Calculations on an In atom (with a share of the trapped electrons; neighbours O at 2.05, 2.16, 2.40 and 2.50 Å; nearest metal In at 2.78 Å; 4.28 Å from the defect) at interstitial H (charge -1; as a hydroxyl; nearest metals Ga at 2.4 Å, Ga at 2.6 Å, In at 2.6 Å, Ga at 2.7 Å and In at 3.0 Å) in amorphous indium-gallium oxide (1:2 In:Ga) with r2SCAN (remark: such values missed their lab check, which had only other elements; a learned potential made the glass; metals trap two of the electrons, and in HSE06 such forms are almost never as stable as charge +1) yield a quadrupole coupling C_Q of ¹¹⁵In of -476 MHz and a field-gradient asymmetry η of 0.42.